First-principles data

r2SCAN on HSE06 geometries gives a pair made of an yttrium substitutional on aluminum and a calcium substitutional on aluminum (Y_Al–Ca_Al) in aluminium nitride (AlN) (charge +1, spin 1, about Cs symmetry, nucleus: N with 4 Al at 1.86 to 1.90 Å, 2.79 Å from the atom with the most spin, mean of 2 alike) a ∫(ρ↑ − ρ↓) dV over the atom's Voronoi cell of 0.063 electrons.
PBEsol on HSE06 geometries predicts that a pair made of a strontium substitutional on hafnium and a silicon substitutional on hafnium (Sr_Hf–Si_Hf) in monoclinic hafnium(IV) oxide (charge -1, spin 1/2, about C1 symmetry, nucleus: Hf with 7 O at 2.01 to 2.33 Å, 2.1 Å from the atom with the most spin) (remark: this charge is never the stable one) has a ∫(ρ↑ − ρ↓) dV over the atom's Voronoi cell of 0.001 electrons.
DD-PBE0 on HSE06 geometries predicts that P on Si's site next to Si on Hf's site in HfSiO4 [I41/amd] (charge 0, spin 1/2, about C1 symmetry, nucleus: P with 4 O at 1.50 to 1.57 Å, part of the defect, 3.39 Å from the atom with the most spin) has a ∫(ρ↑ − ρ↓) dV over the atom's Voronoi cell of 0.002 electrons.
PBEsol on HSE06 geometries predicts that a vacancy of O in rutile TiO2 [P42/mnm] (charge 0, spin 1, about C1 symmetry, nucleus: Ti with 6 O at 1.98 to 2.05 Å, 7.52 Å from the atom with the most spin) has a ∫(ρ↑ − ρ↓) dV over the atom's Voronoi cell of 0.399 electrons.